initially clean NiSi(010) (Pnma setting, b the shortest axis) after adsorption of 14.2 S/nm², 1.13 nm² surface cell
functional: r²SCAN+rVV10
remark: a rebuilt layer, which a real surface needn't reach; the starting surface has a lower form
work function (WF): 4.52 eV
Δφ vs. the unmodified surface: -0.27 eV

clean p(2×2)-reconstructed Si(100) surface with asymmetric (buckled) dimers after uptake of 1.7 N atoms/nm², reaction 1/2 N2(g) → N(surface), 1.18 nm² surface cell
functional: HSE06//r²SCAN+rVV10
remark: r2SCAN+rVV10 missed its lab check on metals; a rebuilt layer, which a real surface needn't reach
mean differential reaction energy over the range from zero to this coverage: -1.06 eV

amorphous Ga2O3, O atom (bonded to 3 Ga; 3.70 Å from the defect) at an O vacancy (charge 0; the missing O was bonded to 2 Ga; nearest metals Ga at 1.4 Å, Ga at 1.6 Å, Ga at 2.7 Å, Ga at 3.6 Å and Ga at 3.6 Å)
functional: LAK on r²SCAN geometries
remark: such values missed their lab check; a learned potential made the glass
¹⁷O C_Q: 5.15 MHz

reactant complex of the gas-phase ligand exchange Ta((CH3)3CN)(N(CH3)2)3 + AlH(CH3)2 → TaH((CH3)3CN)(N(CH3)2)2 + Al(N(CH3)2)(CH3)2, S = 0
functional: r²SCAN-D4//ωB97X-D3(BJ)
remark: not checked against measurements
relative enthalpy ΔH at 298 K (isolated reactants taken as zero): -163.9 kJ/mol